reaction SiCl2SiCl3* → SiCl3* + SiCl2* on Si-terminated tetragonal MoSi2(112) precovered with 7.3 N per nm², surface cell area 1.24 nm² by rev-vdW-DF2 (remark: not checked against measurements; the surface itself rearranges; the layer rearranges into a lower form than its reference; the layer has a lower arrangement that the search missed; may include a further rebuilding of the surface) => reaction energy with each species adsorbed separately -0.05 eV